Calculated properties

We ran LDA on Mn substituting for Fe (12-fold site) in Fe5GaP (P4/mmm) (1 in 20) (remark: doubtful: it includes the strain energy of another functional's geometry) and found that its substitution energy E_sub is 0.23 eV. When a Sn-on-S substitution (site 1 of 3) in GeS₂ (Fdd2) (sublattice concentration 1/24) is calculated with GGA-PBEsol (remark: doubtful: it relaxed to a cell whose proportions differ from the given one's by over 8%), the substitution energy E_sub is 1.07 eV. When a P-on-S substitution in S₂Te₃Y₆Zn (C2/m) (sublattice concentration 1/6) is calculated with MACE-MPA-0 (machine-learned potential), the substitution energy E_sub is 0.56 eV. We ran LDA on As substituting for O (next to 1 Ti and 2 V) in TiVO4 (I41md) (1 in 24) (remark: doubtful: it includes the strain energy of another functional's geometry) and found that its substitution energy E_sub is 7.81 eV. When S substituting for P (3-fold site) in Y2Ni12P7 (P-6) (1 in 14) is calculated with PET-OMat-S (machine-learned potential), the substitution energy E_sub is 0.63 eV. When a Cd-on-Zn substitution in KLiO₂Zn (C2/m) (sublattice concentration 1/6) is calculated with HSE (remark: doubtful: it includes the strain energy of another functional's geometry), the substitution energy E_sub is 1.38 eV. When a W-on-Nb substitution in GeNbTi (I4/mmm) (sublattice concentration 1/10) is calculated with SevenNet-l3i5 (machine-learned potential), the substitution energy E_sub is 0.64 eV. When a Cr-on-Ta substitution in beta-NOTa (sublattice concentration 1/8) is calculated with r²SCAN+rVV10 (remark: doubtful: it includes the strain energy of another functional's geometry), the substitution energy E_sub is 4.89 eV.